Simulation summary

Task: estimate the r2SCAN meta-GGA result for the point defect V_Y in cubic Y₂O₃ (Y site surrounded by 6 O atoms averaging 2.28 Å away, m_tot(q = +2) = 3 μB, m_tot(q = +1) = 2 μB) (remark: the spin is unsure; one charge would lose its carrier to a band; from an extrapolated curve; such values missed their lab check).
Answer: structural relaxation energy of the q = +2 state from the atomic positions of the q = +1 state 0.55 eV and mean number of phonons emitted (Huang–Rhys factor) on relaxing in charge state +2 from the charge +1 geometry 14

Task: estimate the DD-r2SCAN result for the point defect Nᵢ in monoclinic ZrO₂ (μ_tot(q = +4) = 1 μB, μ_tot(q = +3) = 0 μB, q = +4 in a metastable atomic configuration) (remark: one charge is never the lowest (negative U); from an extrapolated curve; such values missed their lab check).
Answer: structural relaxation energy of the q = +4 state from the atomic positions of the q = +3 state 1.19 eV and mean number of phonons emitted (Huang–Rhys factor) on relaxing in charge state +4 from the charge +3 geometry 30

Task: estimate the r2SCAN meta-GGA result for the point defect Os_Ti in rutile (TiO₂) (total magnetic moment 2 μB for q = 0 and 1 μB for q = -1) (remark: depends on the cell's size; from an extrapolated curve; such values missed their lab check).
Answer: structural relaxation energy of the q = -1 state from the atomic positions of the q = 0 state 0.41 eV and mean number of phonons emitted (Huang–Rhys factor) on relaxing in charge state -1 from the charge 0 geometry 9.2

Q: What does r2SCAN meta-GGA give for the Hᵢ–As_C center in diamond (C) (μ_tot(q = +1) = 1 μB, μ_tot(q = 0) = 0 μB, q = +1 in a metastable atomic configuration) (remark: the pair isn't bound at some charges; such values missed their lab check)?
A: The structural relaxation energy of the q = +1 state from the atomic positions of the q = 0 state is 0.38 eV, the mean number of phonons emitted (Huang–Rhys factor) on relaxing in charge state +1 from the charge 0 geometry is 6.7, the ħΩ (charge +1, +1/0 configuration coordinate) is 56 meV, the structural relaxation energy of the q = 0 state from the atomic positions of the q = +1 state is 0.47 eV, the mean number of phonons emitted (Huang–Rhys factor) on relaxing in charge state 0 from the charge +1 geometry is 6.3 and the ħΩ (charge 0, +1/0 configuration coordinate) is 75 meV.

Q: What does DD-r2SCAN give for As on B's site in cubic BAs (F-43m) (net spin 1 μB at charge +1 and 0 μB at charge 0) (remark: such values missed their lab check)?
A: The structural relaxation energy of the q = +1 state from the atomic positions of the q = 0 state is 0.06 eV, the mean number of phonons emitted (Huang–Rhys factor) on relaxing in charge state +1 from the charge 0 geometry is 1.8, the ħΩ (charge +1, +1/0 configuration coordinate) is 32 meV, the structural relaxation energy of the q = 0 state from the atomic positions of the q = +1 state is 0.06 eV, the mean number of phonons emitted (Huang–Rhys factor) on relaxing in charge state 0 from the charge +1 geometry is 1.8 and the ħΩ (charge 0, +1/0 configuration coordinate) is 31 meV.

Task: estimate the HSE06 hybrid DFT result for Sr on Hf's site next to interstitial Li in monoclinic HfO2 (P21/c) (net spin 1 μB at charge 0 and 0 μB at charge -1, in a metastable form at charge -1) (remark: one charge is never the lowest (negative U); from an extrapolated curve; such values missed their lab check).
Answer: structural relaxation energy of the q = 0 state from the atomic positions of the q = -1 state 1.31 eV and mean number of phonons emitted (Huang–Rhys factor) on relaxing in charge state 0 from the charge -1 geometry 49

Task: estimate the HSE06 hybrid DFT result for C on Si's site next to In on Si's site in diamond cubic Si (Fd-3m) (net spin 1 μB at charge 0 and 0 μB at charge -1) (remark: depends on the cell's size; from an extrapolated curve; such values missed their lab check).
Answer: structural relaxation energy of the q = 0 state from the atomic positions of the q = -1 state 0.03 eV and mean number of phonons emitted (Huang–Rhys factor) on relaxing in charge state 0 from the charge -1 geometry 1.5

Q: What does r2SCAN meta-GGA give for the point defect O_C in 3C-SiC (F4̄3m) (total magnetic moment 0 μB for q = +2 and 1 μB for q = +1) (remark: such values missed their lab check)?
A: The structural relaxation energy of the q = +2 state from the atomic positions of the q = +1 state is 0.11 eV, the mean number of phonons emitted (Huang–Rhys factor) on relaxing in charge state +2 from the charge +1 geometry is 1.1, the ħΩ (charge +2, +2/+1 configuration coordinate) is 81 meV, the structural relaxation energy of the q = +1 state from the atomic positions of the q = +2 state is 0.11 eV, the mean number of phonons emitted (Huang–Rhys factor) on relaxing in charge state +1 from the charge +2 geometry is 1.1 and the ħΩ (charge +1, +2/+1 configuration coordinate) is 79 meV.

Task: estimate the HISS result for the point defect Fᵢ in fluorite CaF₂ (total magnetic moment 1 μB for q = 0 and 0 μB for q = -1) (remark: such values missed their lab check).
Answer: structural relaxation energy of the q = 0 state from the atomic positions of the q = -1 state 2.19 eV, mean number of phonons emitted (Huang–Rhys factor) on relaxing in charge state 0 from the charge -1 geometry 48, ħΩ (charge 0, 0/-1 configuration coordinate) 42 meV, structural relaxation energy of the q = -1 state from the atomic positions of the q = 0 state 2.87 eV, mean number of phonons emitted (Huang–Rhys factor) on relaxing in charge state -1 from the charge 0 geometry 69 and ħΩ (charge -1, 0/-1 configuration coordinate) 39 meV

Q: What does DD-r2SCAN give for the point defect Sb_Hf in ordered Hf₀.₅Zr₀.₅O₂ (Pc) (μ_tot(q = -3) = 0 μB, μ_tot(q = -4) = 1 μB, q = -4 in a metastable atomic configuration) (remark: one charge is never the lowest (negative U); the same atoms are lower as another defect; from an extrapolated curve; such values missed their lab check)?
A: The structural relaxation energy of the q = -4 state from the atomic positions of the q = -3 state is 1.52 eV and the mean number of phonons emitted (Huang–Rhys factor) on relaxing in charge state -4 from the charge -3 geometry is 52.

Q: What does DD-r2SCAN give for the point defect V_B in h-BN (P6₃/mmc) (total magnetic moment 2 μB for q = -1 and 1 μB for q = -2) (remark: such values missed their lab check)?
A: The structural relaxation energy of the q = -1 state from the atomic positions of the q = -2 state is 1.49 eV and the structural relaxation energy of the q = -2 state from the atomic positions of the q = -1 state is 0.82 eV.

Task: estimate the HSE06 hybrid DFT result for the V_N–Be_Al center in wurtzite AlN (P6₃mc) (total magnetic moment 1 μB for q = +1 and 0 μB for q = 0) (remark: such values missed their lab check).
Answer: structural relaxation energy of the q = +1 state from the atomic positions of the q = 0 state 1.09 eV, mean number of phonons emitted (Huang–Rhys factor) on relaxing in charge state +1 from the charge 0 geometry 28, ħΩ (charge +1, +1/0 configuration coordinate) 35 meV, structural relaxation energy of the q = 0 state from the atomic positions of the q = +1 state 1.21 eV, mean number of phonons emitted (Huang–Rhys factor) on relaxing in charge state 0 from the charge +1 geometry 25 and ħΩ (charge 0, +1/0 configuration coordinate) 43 meV

Task: estimate the r2SCAN meta-GGA result for Nb on Ga's site in beta-Ga2O3 (C2/m) (on the Ga site with 6 O neighbours at a mean 2.00 Å, net spin 0 μB at charge +2 and 1 μB at charge +1) (remark: from an extrapolated curve; such values missed their lab check).
Answer: structural relaxation energy of the q = +1 state from the atomic positions of the q = +2 state 0.92 eV and mean number of phonons emitted (Huang–Rhys factor) on relaxing in charge state +1 from the charge +2 geometry 19

Q: What does DD-r2SCAN give for the Hᵢ–Hf_Al center in α-Al₂O₃ (R3̄c) (μ_tot(q = +2) = 0 μB, μ_tot(q = +1) = 1 μB, q = +1 in a metastable atomic configuration) (remark: one charge is never the lowest (negative U); the pair isn't bound at some charges; such values missed their lab check)?
A: The structural relaxation energy of the q = +2 state from the atomic positions of the q = +1 state is 1.19 eV, the mean number of phonons emitted (Huang–Rhys factor) on relaxing in charge state +2 from the charge +1 geometry is 15, the ħΩ (charge +2, +2/+1 configuration coordinate) is 68 meV, the structural relaxation energy of the q = +1 state from the atomic positions of the q = +2 state is 1.21 eV, the mean number of phonons emitted (Huang–Rhys factor) on relaxing in charge state +1 from the charge +2 geometry is 16 and the ħΩ (charge +1, +2/+1 configuration coordinate) is 66 meV.

Task: estimate the HISS result for P on Ge's site next to Sb on Ge's site in diamond-cubic Ge (Fd-3m) (net spin 0 μB at charge +2 and 1 μB at charge +1) (remark: one charge is never the lowest (negative U); the pair isn't bound at some charges; such values missed their lab check).
Answer: structural relaxation energy of the q = +2 state from the atomic positions of the q = +1 state 0.34 eV, mean number of phonons emitted (Huang–Rhys factor) on relaxing in charge state +2 from the charge +1 geometry 16, ħΩ (charge +2, +2/+1 configuration coordinate) 22 meV, ħΩ (charge +1, +2/+1 configuration coordinate) 17 meV and emission bandwidth at 0 K for hole capture by a center of charge +1 0.20 eV

Q: What does DD-r2SCAN give for the Kᵢ–C_O center in low quartz (SiO₂) (total magnetic moment 0 μB for q = +3 and 1 μB for q = +2) (remark: it has rearranged away from the named sites; the same atoms are lower as another defect; the pair isn't bound at some charges; an unsure charge correction; such values missed their lab check)?
A: The structural relaxation energy of the q = +3 state from the atomic positions of the q = +2 state is 2.22 eV and the structural relaxation energy of the q = +2 state from the atomic positions of the q = +3 state is 2.44 eV.

Task: estimate the r2SCAN meta-GGA result for a vacancy of As next to interstitial H in zinc-blende GaAs (F-43m) (net spin 0 μB at charge +2 and 1 μB at charge +1, in a metastable form at charge +1) (remark: one charge is never the lowest (negative U); such values missed their lab check).
Answer: structural relaxation energy of the q = +2 state from the atomic positions of the q = +1 state 0.50 eV, mean number of phonons emitted (Huang–Rhys factor) on relaxing in charge state +2 from the charge +1 geometry 40, ħΩ (charge +2, +2/+1 configuration coordinate) 12 meV, structural relaxation energy of the q = +1 state from the atomic positions of the q = +2 state 0.39 eV, mean number of phonons emitted (Huang–Rhys factor) on relaxing in charge state +1 from the charge +2 geometry 31 and ħΩ (charge +1, +2/+1 configuration coordinate) 13 meV

Task: estimate the HISS result for interstitial F next to interstitial F in InGaZnO4 (P2/m) (with its cations ordered, net spin 0 μB at charge 0 and 1 μB at charge -1, in a metastable form at charge 0) (remark: a lower electronic state was found; it has rearranged away from the named sites; one charge is never the lowest (negative U); such values missed their lab check).
Answer: structural relaxation energy of the q = 0 state from the atomic positions of the q = -1 state 3.20 eV

Task: estimate the DD-r2SCAN result for Cl on O's site in Cu2O (Pn-3m) (net spin 0 μB at charge +1 and 1 μB at charge 0) (remark: it has rearranged away from the named sites; one charge is never the lowest (negative U); from an extrapolated curve; such values missed their lab check).
Answer: structural relaxation energy of the q = 0 state from the atomic positions of the q = +1 state 1.31 eV

Q: What does r2SCAN meta-GGA give for Sb on Ga's site in zinc-blende GaP (F-43m) (net spin 1 μB at charge +1 and 0 μB at charge 0) (remark: such values missed their lab check)?
A: The structural relaxation energy of the q = +1 state from the atomic positions of the q = 0 state is 0.26 eV, the mean number of phonons emitted (Huang–Rhys factor) on relaxing in charge state +1 from the charge 0 geometry is 25, the ħΩ (charge +1, +1/0 configuration coordinate) is 9 meV, the structural relaxation energy of the q = 0 state from the atomic positions of the q = +1 state is 0.20 eV, the mean number of phonons emitted (Huang–Rhys factor) on relaxing in charge state 0 from the charge +1 geometry is 16 and the ħΩ (charge 0, +1/0 configuration coordinate) is 12 meV.

Q: What does r2SCAN meta-GGA give for P on Si's site next to P on Si's site in β-Si3N4 (P63/m) (net spin 1 μB at charge +1 and 0 μB at charge 0, in a metastable form at charge +1) (remark: it has rearranged away from the named sites; one charge is never the lowest (negative U); such values missed their lab check)?
A: The structural relaxation energy of the q = +1 state from the atomic positions of the q = 0 state is 1.15 eV, the mean number of phonons emitted (Huang–Rhys factor) on relaxing in charge state +1 from the charge 0 geometry is 24, the ħΩ (charge +1, +1/0 configuration coordinate) is 42 meV, the structural relaxation energy of the q = 0 state from the atomic positions of the q = +1 state is 1.50 eV, the mean number of phonons emitted (Huang–Rhys factor) on relaxing in charge state 0 from the charge +1 geometry is 28 and the ħΩ (charge 0, +1/0 configuration coordinate) is 49 meV.

Q: What does HISS give for the point defect Ge_Zn in sphalerite ZnTe (total magnetic moment 1 μB for q = +1 and 0 μB for q = 0) (remark: such values missed their lab check)?
A: The structural relaxation energy of the q = +1 state from the atomic positions of the q = 0 state is 0.27 eV, the mean number of phonons emitted (Huang–Rhys factor) on relaxing in charge state +1 from the charge 0 geometry is 18, the ħΩ (charge +1, +1/0 configuration coordinate) is 14 meV, the structural relaxation energy of the q = 0 state from the atomic positions of the q = +1 state is 0.30 eV, the mean number of phonons emitted (Huang–Rhys factor) on relaxing in charge state 0 from the charge +1 geometry is 20 and the ħΩ (charge 0, +1/0 configuration coordinate) is 15 meV.